Computed values

cubic HgIr2S4 (#227), Ir-193 Moessbauer spectrometry by r²SCAN => isomer shift (IS) at the Ir site relative to Ir metal -0.51 mm/s
cubic Lu2RhIr (#225), Ir-193 Moessbauer spectrometry by r²SCAN => isomer shift (IS) at the Ir site relative to Ir metal 1.50 mm/s, quadrupolar splitting for Ir 0.00 mm/s
rhombohedral Ba3ScIrO6 (#167), Ir-193 Moessbauer spectrometry by r²SCAN => isomer shift (IS) at the Ir site relative to Ir metal -1.62 mm/s
tetragonal BaCoIrP2 (#119), Ir-193 Moessbauer spectrometry by r²SCAN => isomer shift (IS) at the Ir site relative to Ir metal 0.24 mm/s
VIrAl2 (Fm-3m), 193Ir Mössbauer spectrum by r²SCAN => isomer shift (IS) at the Ir site relative to Ir metal 0.23 mm/s, quadrupolar splitting for Ir 0.00 mm/s
hexagonal Ra3Ir(CN)3 (#176), Ir-193 Moessbauer spectrometry by r²SCAN => isomer shift (IS) at the Ir site relative to Ir metal 0.64 mm/s
Mg6Ir2Pd (P-3m1), 193Ir Mössbauer spectrum by r²SCAN => isomer shift (IS) at the Ir site relative to Ir metal 0.42 mm/s
monoclinic Ba4IrI2Br (#10), Ir-193 Moessbauer spectrometry by r²SCAN+rVV10 => isomer shift (IS) at the Ir site relative to Ir metal 2.94 mm/s
orthorhombic CaIrGa3Al (#51), Ir-193 Moessbauer spectrometry by r²SCAN => isomer shift (IS) at the Ir site relative to Ir metal 0.48 mm/s
tetragonal FeNiIr2 (#139), Ir-193 Moessbauer spectrometry by r²SCAN => isomer shift (IS) at the Ir site relative to Ir metal 0.54 mm/s
orthorhombic Ba5IrBi2 (#62), Ir-193 Moessbauer spectrometry by r²SCAN+rVV10 => isomer shift (IS) at the Ir site relative to Ir metal 2.64 mm/s
tetragonal Ti2Fe2RuIrAl2 (#115), Ir-193 Moessbauer spectrometry by r²SCAN => isomer shift (IS) at the Ir site relative to Ir metal 0.94 mm/s
monoclinic FeCo8Ir2 (#12), Ir-193 Moessbauer spectrometry by r²SCAN => isomer shift (IS) at the Ir site relative to Ir metal 0.74 mm/s
monoclinic FeRh3Ir (#11), Ir-193 Moessbauer spectrometry by r²SCAN => isomer shift (IS) at the Ir site relative to Ir metal 0.69 mm/s
orthorhombic IrZn5 (#65), Ir-193 Moessbauer spectrometry by r²SCAN => isomer shift (IS) at the Ir site relative to Ir metal -0.92 mm/s
ScTiNiIr (F-43m), 193Ir Mössbauer spectrum by r²SCAN => isomer shift (IS) at the Ir site relative to Ir metal 2.32 mm/s
Ni8RhIr2 (C2/m), 193Ir Mössbauer spectrum by r²SCAN => isomer shift (IS) at the Ir site relative to Ir metal 0.73 mm/s
trigonal Sr3MgIr2O9 (#164), Ir-193 Moessbauer spectrometry by r²SCAN => isomer shift (IS) at the Ir site relative to Ir metal -0.12 mm/s
orthorhombic Ba2RhIrSn4 (#38), Ir-193 Moessbauer spectrometry by r²SCAN => isomer shift (IS) at the Ir site relative to Ir metal -0.26 mm/s
orthorhombic Rh5IrPt6 (#71), Ir-193 Moessbauer spectrometry by r²SCAN => isomer shift (IS) at the Ir site relative to Ir metal -0.23 mm/s
monoclinic IrPd2Pt3 (#12), Ir-193 Moessbauer spectrometry by r²SCAN => isomer shift (IS) at the Ir site relative to Ir metal -0.32 mm/s
tetragonal MgFeIr4Ga2 (#123), Ir-193 Moessbauer spectrometry by r²SCAN => isomer shift (IS) at the Ir site relative to Ir metal -0.83 mm/s
orthorhombic Ca3Ir (#62), Ir-193 Moessbauer spectrometry by r²SCAN => isomer shift (IS) at the Ir site relative to Ir metal 2.18 mm/s
hexagonal La3Ir2PdSn3 (#189), Ir-193 Moessbauer spectrometry by r²SCAN => isomer shift (IS) at the Ir site relative to Ir metal 0.88 mm/s
cubic ScMgIr4 (#216), Ir-193 Moessbauer spectrometry by r²SCAN => isomer shift (IS) at the Ir site relative to Ir metal 1.06 mm/s
monoclinic Ti4Ir2In5 (#10), Ir-193 Moessbauer spectrometry by r²SCAN => isomer shift (IS) at the Ir site relative to Ir metal 1.37 mm/s
LiIrSn4 (I4/mcm), 193Ir Mössbauer spectrum by r²SCAN => isomer shift (IS) at the Ir site relative to Ir metal -0.72 mm/s
tetragonal La2IrPd3Si4 (#115), Ir-193 Moessbauer spectrometry by r²SCAN => isomer shift (IS) at the Ir site relative to Ir metal 0.23 mm/s
tetragonal SrY2Ir2 (#139), Ir-193 Moessbauer spectrometry by r²SCAN => isomer shift (IS) at the Ir site relative to Ir metal 2.40 mm/s
tetragonal Ba2IrO4 (#123), Ir-193 Moessbauer spectrometry by r²SCAN => isomer shift (IS) at the Ir site relative to Ir metal 1.80 mm/s
orthorhombic LaIr2Al5 (#71), Ir-193 Moessbauer spectrometry by r²SCAN => isomer shift (IS) at the Ir site relative to Ir metal 1.26 mm/s
monoclinic NaIrCl4 (#12), Ir-193 Moessbauer spectrometry by r²SCAN+rVV10 => isomer shift (IS) at the Ir site relative to Ir metal -1.82 mm/s